Task: estimate the LAK result for BeAl2Te4 (I-4).
Answer: calculated smallest direct gap 2.323 eV